DFT results

1. Ca₂Ge₃N₄SiSr₂ in Pm: PET-OMat-S (machine-learned potential) elastic Debye temperature θD 383.5 K